Simulation summary

Task: estimate the r2SCAN+rVV10 result for an F atom (bonded to Ta; F-Ta 1.85 Å; one of 2 alike) of intact adsorbed TaF5 on Ir(111) with a quarter monolayer of O adsorbed at fcc hollows in a (2×2) pattern (coverage 0.98 per nm²) (remark: a bond of the surface opens).
Answer: vertical offset Δz from the highest non-H atom of the pre-adsorption surface 3.1 angstrom

Q: What does r2SCAN+rVV10 give for a C atom (bonded to 3 C) of intact adsorbed Pt(MeCp)Me3 on pristine p(2×2)-reconstructed Si(100) with buckled dimers (coverage 0.85 per nm²) (remark: partly dissociated, with a bond stretched by over 18%; at best metastable, as a reacted form is lower)?
A: The vertical offset Δz from the highest non-H atom of the pre-adsorption surface is 3.3 angstrom.

Task: estimate the r2SCAN+rVV10 result for a Cl atom (in Cl4Mo; bonded to Mo; Cl-Mo 2.25 Å) of the adsorbed product of the step MoCl5 → MoCl4* + Cl* on bare Au(111) (coverage 0.86 per nm²) (remark: the real surface's full reconstruction is left out; the product may have lower forms).
Answer: vertical offset Δz from the highest non-H atom of the pre-adsorption surface 3.9 angstrom

Task: estimate the r2SCAN+rVV10 result for an Al atom (in C2H6Al; bonded to 2 C, and to 2 Si and 2 Ti of the surface) of reacted AlHMe2 (split into C2H6Al (on Si and Ti) and H (on Si and Ti)) on bare, unpassivated (001) surface of the C54 polymorph of TiSi₂ (coverage 0.64 per nm²) (remark: the thin slab distorts; the surface is metastable, as it has a lower form; other products may be lower).
Answer: vertical offset Δz from the highest non-H atom of the pre-adsorption surface 1.8 angstrom

Task: estimate the r2SCAN+rVV10 result for a C atom (bonded to 2 C and N, and to W of the surface; C-C 1.42 to 1.46 Å, C-N 1.44 Å, C-surface W 2.43 Å) of intact adsorbed benzotriazole on bare W(110) (coverage 0.88 per nm²).
Answer: vertical offset Δz from the highest non-H atom of the pre-adsorption surface 2.1 angstrom

Task: estimate the r2SCAN+rVV10 result for an F atom (in C4F5; bonded to C; F-C 1.29 Å; one of 3 alike) of reacted octafluorocyclobutane (split into C4F5 (on N and Si) and 3 × F (on Si)) on bare (0001)-oriented β-Si₃N₄ surface (coverage 0.67 per nm²) (remark: the surface is metastable, as it has a lower form; other products may be lower).
Answer: vertical offset Δz from the highest non-H atom of the pre-adsorption surface 2.8 angstrom

Q: What does r2SCAN+rVV10 give for an F atom (bonded to C; F-C 1.32 Å; one of 2 alike) of intact adsorbed hexafluoroacetylacetone (enol) on hydroxylated (001) surface of monoclinic HfO₂ with 7.6 bridging OH groups per nm² (coverage 0.95 per nm²) (remark: at best metastable, as a reacted form is lower)?
A: The vertical offset Δz from the highest non-H atom of the pre-adsorption surface is 1.9 angstrom.

Q: What does r2SCAN+rVV10 give for an O atom (in O3Ru; bonded to Ru, and to Si of the surface; O-Ru 2.01 Å, O-surface Si 1.62 Å) of reacted RuO4 (split into O3Ru (on Co and Si) and O (on Co and Si)) on bare CoSi2(111), ending in a Si-Co-Si trilayer (coverage 0.91 per nm²) (remark: other products may be lower)?
A: The vertical offset Δz from the highest non-H atom of the pre-adsorption surface is 1.6 angstrom.

Task: estimate the r2SCAN+rVV10 result for an F atom (bonded to C, and to Mg of the surface; F-C 1.44 Å, F-surface Mg 2.22 Å; one of 2 alike) of intact adsorbed hexafluorobutadiene on bare (100) face of MgO (coverage 0.71 per nm²) (remark: at best metastable, as a reacted form is lower).
Answer: vertical offset Δz from the highest non-H atom of the pre-adsorption surface 2.1 angstrom

Task: estimate the r2SCAN+rVV10 result for a C atom (bonded to O and 3 C; C-O 1.44 Å, C-C 1.53 Å; one of 3 alike) of intact adsorbed Hf(OtBu)4 on bare (110)-oriented molybdenum surface (coverage 0.65 per nm²).
Answer: vertical offset Δz from the highest non-H atom of the pre-adsorption surface 3.2 angstrom

Q: What does r2SCAN+rVV10 give for an O atom (bonded to C, and to Ta of the surface; O-C 1.20 Å, O-surface Ta 2.28 Å; one of 2 alike) of intact adsorbed W(CO)6 on bare cubic TaN(100), distorted (coverage 0.65 per nm²) (remark: the thin slab distorts; the surface is metastable, as it has a lower form; a lower magnetic state wasn't used)?
A: The vertical offset Δz from the highest non-H atom of the pre-adsorption surface is 1.5 angstrom.